Computed values

ordered W0.5Mo0.5S0.5Se1.5 (space group #6) by GW (G₀W₀@PBE) → calculated electronic band gap 1.22 eV
Mo3Se4Te2 (space group P3m1) by PBEsol+DMFT → calculated electronic band gap 0.26 eV